DFT results

With DFT-r2SCAN, we obtain for Ga5AgMg2 [No. 139] a density of states at the Fermi energy of 0.39 per eV per atom.
Calculations on AuCu5Ge [No. 65] with DFT-r2SCAN yield a density of states at the Fermi energy of 0.36 per eV per atom.
Calculations on Ag4Te3 [Fd-3m] with r2SCAN+rVV10 yield a density of states at the Fermi energy of 0.19 per eV per atom.
With DFT-r2SCAN, we obtain for RhCoFe6 [No. 123] a density of states at the Fermi energy of 0.32 per eV per atom.